Calculated properties

CaY2PdO6 in P21/c, No. 14 / r²SCAN / bulk modulus B 147 GPa
ordered Ba0.75Sr0.25O in Pm-3m, No. 221 / r²SCAN shifted to the HSE06 gap / lowest photon energy with direct absorption coefficient α_dir ≥ 10 μm⁻¹ 4.86 eV / α at 589 nm (direct transitions only) 0.00 per μm / ideal PCE at 0.5 μm absorber thickness (direct transitions only) 0.7 %
Ti3VTe8 in R-3m, No. 166 / r²SCAN+rVV10 / tellurium 5p occupation number per atom 4.4 / barycentre of the filled part of the Te 5p band referenced to the Fermi energy -2.66 eV
PbPa2Se6 in P-31m, No. 162 / r²SCAN+rVV10 / calculated minimum direct band gap with spin-orbit coupling 0.77 eV